DFT results

Within r²SCAN+rVV10, the etch step CF3I(g) → CF3 (on 1 In) + I (on 1 P) (CF3I breaking its C-I bond) on bare InP(110) (1.47 nm² cell) is found to have an I-C separation at the saddle point (bond broken in the reaction) of 2.79 angstrom and a lower bound on the magnitude of the transition-state imaginary frequency of 151 1/cm.